1. Ba$_4$Sr$_5$B$_6$N$_{12}$ [P-43m, cubic]: DD-r2SCANH with spin-orbit coupling excess of the least direct gap over the band gap by DD-r2SCANH 0.00 eV
2. antifluorite K$_2$O: DD-r2SCANH excess of the least direct gap over the band gap by DD-r2SCANH 0.55 eV
3. LiInS$_2$ [I4$_1$/amd, tetragonal]: DD-r2SCANH with spin-orbit coupling excess of the least direct gap over the band gap by DD-r2SCANH 0.63 eV
4. Na$_2$TiTeO$_6$ [R3, rhombohedral]: DD-r2SCANH with spin-orbit coupling excess of the least direct gap over the band gap by DD-r2SCANH 0.06 eV
5. PaVO$_5$ [Pnma, orthorhombic]: DD-r2SCANH with spin-orbit coupling excess of the least direct gap over the band gap by DD-r2SCANH 0.00 eV
6. Zn11SnTe8Se4 [P1]: DD-r2SCANH with spin-orbit coupling excess of the least direct gap over the band gap by DD-r2SCANH 0.53 eV
7. Li$_3$Ga$_4$AsTe$_6$ [R3, rhombohedral]: DD-r2SCANH with spin-orbit coupling excess of the least direct gap over the band gap by DD-r2SCANH 0.00 eV
8. AgMg$_2$GaSe$_4$ [I-42m, tetragonal]: DD-r2SCANH with spin-orbit coupling excess of the least direct gap over the band gap by DD-r2SCANH 0.00 eV
9. Rb2CaCdF6 [P4/mbm]: DD-r2SCANH with spin-orbit coupling excess of the least direct gap over the band gap by DD-r2SCANH 0.00 eV
10. orthorhombic ZnSiN$_2$ [Pna2$_1$, orthorhombic]: DD-r2SCANH with spin-orbit coupling excess of the least direct gap over the band gap by DD-r2SCANH 0.34 eV
11. Cu$_2$MgTiO$_4$ [C2/m, monoclinic]: DD-r2SCANH with spin-orbit coupling excess of the least direct gap over the band gap by DD-r2SCANH 0.06 eV
12. HfZr$_2$S$_6$ [P-31m, trigonal]: DD-r2SCANH with spin-orbit coupling excess of the least direct gap over the band gap by DD-r2SCANH 0.64 eV
13. Al3BN4 [I-42m]: DD-r2SCANH excess of the least direct gap over the band gap by DD-r2SCANH 0.00 eV
14. ordered Na$_{0.5}$Li$_{0.5}$ScTe$_2$ [P-3m1, trigonal]: DD-r2SCANH with spin-orbit coupling excess of the least direct gap over the band gap by DD-r2SCANH 0.70 eV
15. CsOH·3H2O [P21/c]: DD-r2SCANH with spin-orbit coupling excess of the least direct gap over the band gap by DD-r2SCANH 0.00 eV
16. ordered Hg$_{0.5}$Cd$_{0.5}$BeSe$_2$ [I-4, tetragonal]: DD-r2SCANH with spin-orbit coupling excess of the least direct gap over the band gap by DD-r2SCANH 0.00 eV
17. CsGaTe2 [C2/c]: DD-r2SCANH with spin-orbit coupling excess of the least direct gap over the band gap by DD-r2SCANH 0.34 eV
18. Hg5Cd12GeSe6S12 [P1]: DD-r2SCANH with spin-orbit coupling excess of the least direct gap over the band gap by DD-r2SCANH 0.15 eV
19. CdBe3Te4 [P-43m]: DD-r2SCANH with spin-orbit coupling excess of the least direct gap over the band gap by DD-r2SCANH 0.00 eV
20. NaCuI$_2$ [P3m1, trigonal]: DD-r2SCANH with spin-orbit coupling excess of the least direct gap over the band gap by DD-r2SCANH 0.00 eV
21. ordered BeGa$_{1.25}$Al$_{0.75}$O$_4$ [P-1, triclinic]: DD-r2SCANH with spin-orbit coupling excess of the least direct gap over the band gap by DD-r2SCANH 0.05 eV
22. ordered BeSnAs$_{0.5}$P$_{1.5}$ [C2, monoclinic]: DD-r2SCANH with spin-orbit coupling excess of the least direct gap over the band gap by DD-r2SCANH 0.18 eV
23. AlSF [P4$_2$/mmc, tetragonal]: DD-r2SCANH excess of the least direct gap over the band gap by DD-r2SCANH 0.33 eV
24. Zr(TeO$_3$)$_2$ [P2$_1$, monoclinic]: DD-r2SCANH with spin-orbit coupling excess of the least direct gap over the band gap by DD-r2SCANH 0.02 eV